- e + BHBr → Br + BH+ + 2e (dissociative ionization, gas phase): B2GP-PLYP-D3(BJ)//ωB97X-D3(BJ) (remark: not checked against measurements) reaction threshold energy from thermochemistry at 0 K 13.23 eV
- reaction ReBr3(g) + e⁻ → ReBr2⁺(g) + Br⁻(g) + e⁻: PBE0-D3(BJ)//ωB97X-D3(BJ) (remark: not checked against measurements) reaction threshold energy from thermochemistry at 0 K 8.15 eV
- the gas-phase ion-pair formation e⁻ + S(OH)2 → S(OH)⁺ + OH⁻ + e⁻: r2SCAN-D4//ωB97X-D3(BJ) (remark: not checked against measurements) reaction threshold energy from thermochemistry at 0 K 10.73 eV
- formation of the Sn(NCO)3⁺/NCO⁻ ion pair in electron collisions with free Sn(NCO)4 molecules: B2GP-PLYP-D3(BJ)//ωB97X-D3(BJ) (remark: not checked against measurements) reaction threshold energy from thermochemistry at 0 K 8.66 eV
- reaction Pt(CO)2(PH3)(g) + e⁻ → Pt(CO)2⁻(g) + PH3⁺(g) + e⁻: PBE0-D3(BJ)//ωB97X-D3(BJ) (remark: not checked against measurements) reaction threshold energy from thermochemistry at 0 K 9.66 eV
- gas-phase electron-impact dissociative ionization AlCl2(SH) + e⁻ → Cl⁺ + AlCl(SH) + 2e⁻: r2SCAN-D4//ωB97X-D3(BJ) (remark: not checked against measurements) reaction threshold energy from thermochemistry at 0 K 17.91 eV
- gas-phase dissociative ionization e⁻ + ZnEt2(NH3) → ZnEt(NH3)⁺ + C2H5 + 2 e⁻: r2SCAN-D4//ωB97X-D3(BJ) (remark: not checked against measurements) reaction threshold energy from thermochemistry at 0 K 7.63 eV
- the gas-phase dissociative ionization e⁻ + nPrCHO → CH2CH2CHO + CH3⁺ + 2 e⁻, parent molecule: butanal: CCSD(T)//ωB97X-D3(BJ) reaction threshold energy from thermochemistry at 0 K 13.57 eV
- the gas-phase dissociative electron attachment e⁻ + RhCp(C2H4) → Rh(C2H4)⁻ + Cp: PBE0-D3(BJ)//ωB97X-D3(BJ) (remark: not checked against measurements) reaction threshold energy from thermochemistry at 0 K 2.68 eV
- reaction SiF(NCO)(g) + e⁻ → SiF⁺(g) + NCO(g) + 2e⁻: CCSD(T)//ωB97X-D3(BJ) (remark: not checked against measurements) reaction threshold energy from thermochemistry at 0 K 12.29 eV
- gas-phase dissociative electron attachment e⁻ + GeH3(iPr) → GeH3 + iPr⁻: ωB97M-V//ωB97X-D3(BJ) (remark: not checked against measurements) reaction threshold energy from thermochemistry at 0 K 3.29 eV
- gas-phase dissociative attachment (e + SeBr(NH2) → NH2 + SeBr⁻): r2SCAN-D4//ωB97X-D3(BJ) (remark: not checked against measurements) reaction threshold energy from thermochemistry at 0 K 0.08 eV
- gas-phase ion-pair formation e⁻ + WO2(NMe2) → WO(NMe2)⁺ + O⁻ + e⁻: CCSD(T)//ωB97X-D3(BJ) (remark: not checked against measurements; a ground state's spin is unsure) reaction threshold energy from thermochemistry at 0 K 13.26 eV
- formation of the Hf(NCO)3⁺/NCO⁻ ion pair in electron collisions with free Hf(NCO)4 molecules: ωB97M-V//ωB97X-D3(BJ) (remark: not checked against measurements) reaction threshold energy from thermochemistry at 0 K 9.23 eV
- reaction C2H5I(g) + e⁻ → CH3CHI⁺(g) + H⁻(g) + e⁻, parent molecule: iodoethane: ωB97M-V//ωB97X-D3(BJ) (remark: not checked against measurements) reaction threshold energy from thermochemistry at 0 K 11.02 eV
- gas-phase DEA reaction CrF2 + e⁻ → CrF⁻ + F: r2SCAN-D4//ωB97X-D3(BJ) (remark: not checked against measurements) reaction threshold energy from thermochemistry at 0 K 4.44 eV
- the gas-phase dissociative ionization e⁻ + CF2ClBr → CFClBr + F⁺ + 2 e⁻: B2GP-PLYP-D3(BJ)//ωB97X-D3(BJ) (remark: this method's mean absolute error is over its lab check's limit) reaction threshold energy from thermochemistry at 0 K 22.12 eV
- gas-phase ion-pair formation e⁻ + AsH2(NEtMe) → AsH2⁻ + NEtMe⁺ (rearranged) + e⁻: PBE0-D3(BJ)//ωB97X-D3(BJ) (remark: not checked against measurements) reaction threshold energy from thermochemistry at 0 K 6.25 eV
- the gas-phase dissociative electron attachment e⁻ + ScCl2(OMe) → ScCl(OMe) + Cl⁻: B2GP-PLYP-D3(BJ)//ωB97X-D3(BJ) (remark: not checked against measurements) reaction threshold energy from thermochemistry at 0 K 1.75 eV
- gas-phase electron-impact dissociative ionization GeH(CF3) + e⁻ → H⁺ + Ge(CF3) + 2e⁻: PBE0-D3(BJ)//ωB97X-D3(BJ) (remark: not checked against measurements) reaction threshold energy from thermochemistry at 0 K 16.45 eV
- gas-phase dissociative electron attachment e⁻ + InMe(NHMe) → InMe⁻ + NHMe: PBE0-D3(BJ)//ωB97X-D3(BJ) (remark: not checked against measurements) reaction threshold energy from thermochemistry at 0 K 1.06 eV
- gas-phase dissociative electron attachment e⁻ + SiHMe(OEt)2 → SiMe(OEt)2 + H⁻: PBE0-D3(BJ)//ωB97X-D3(BJ) (remark: not checked against measurements) reaction threshold energy from thermochemistry at 0 K 3.25 eV
- the gas-phase dissociative ionization e⁻ + Sb(vinyl)3 → Sb(vinyl)2 + C2H3⁺ + 2 e⁻: ωB97M-V//ωB97X-D3(BJ) (remark: not checked against measurements) reaction threshold energy from thermochemistry at 0 K 11.15 eV
- gas-phase electron-impact dissociative ionization AlI2 + e⁻ → I⁺ + AlI + 2e⁻: CCSD(T)//ωB97X-D3(BJ) (remark: not checked against measurements) reaction threshold energy from thermochemistry at 0 K 11.84 eV
- gas-phase dissociative ionization e⁻ + SiCl2(thf) → SiCl2 + THF⁺ + 2 e⁻, thf: tetrahydrofuran: PBE0-D3(BJ)//ωB97X-D3(BJ) (remark: not checked against measurements) reaction threshold energy from thermochemistry at 0 K 9.87 eV
- the gas-phase dissociative electron attachment e⁻ + Al(SiH3)3 → Al(SiH3)2⁻ + SiH3: r2SCAN-D4//ωB97X-D3(BJ) (remark: not checked against measurements) reaction threshold energy from thermochemistry at 0 K 0.94 eV
- gas-phase dissociative ionization e⁻ + Al(OMe)3 → Al(OMe)2 + OCH3⁺ (rearranged) + 2 e⁻: ωB97M-V//ωB97X-D3(BJ) (remark: not checked against measurements) reaction threshold energy from thermochemistry at 0 K 12.10 eV
- gas-phase dissociative ionization e⁻ + GeMe3(OMe) → GeMe2(OMe) + CH3⁺ + 2 e⁻: ωB97M-V//ωB97X-D3(BJ) (remark: not checked against measurements) reaction threshold energy from thermochemistry at 0 K 13.15 eV
- gas-phase dissociative electron attachment e⁻ + InMe2(Me-amd) → InMe(Me-amd) + CH3⁻, Me-amd: N,N'-dimethylacetamidinato: PBE0-D3(BJ)//ωB97X-D3(BJ) (remark: not checked against measurements) reaction threshold energy from thermochemistry at 0 K 2.76 eV
- gas-phase dissociative ionization e⁻ + Ru(CO)4(CNMe) → Ru(CO)3(CNMe)⁺ + CO + 2 e⁻, CNMe: methyl isocyanide: r2SCAN-D4//ωB97X-D3(BJ) (remark: not checked against measurements) reaction threshold energy from thermochemistry at 0 K 8.39 eV
- gas-phase DEA reaction MoOClBr + e⁻ → MoOBr⁻ + Cl: B2GP-PLYP-D3(BJ)//ωB97X-D3(BJ) (remark: not checked against measurements; a ground state's spin is unsure) reaction threshold energy from thermochemistry at 0 K 2.97 eV
- the gas-phase dissociative electron attachment e⁻ + BCl(OEt) → B(OEt) + Cl⁻: PBE0-D3(BJ)//ωB97X-D3(BJ) (remark: not checked against measurements) reaction threshold energy from thermochemistry at 0 K -0.10 eV